Simulation summary

| formula | space group | system | theory | result |
|---|---|---|---|---|
| PtRhVW | Pmmm | - | GAM | lowest zone-center optical phonon frequency (negative if imaginary) 137.4 cm⁻¹ |
| Li3N | Pm-3m | +1.5% uniaxial strain along [001] | PET-MAD-S 1.6+D3(BJ) (machine-learned potential) | directionally averaged lattice thermal conductivity κL at room temperature 24.04 W/(m K); basal-plane (⊥ c) lattice thermal conductivity at room temperature 24.16 W/(m K); κph ∥ c at room temperature 23.80 W/(m K); mean κ_lat of the monoisotopic crystal at room temperature 25.54 W/(m K) |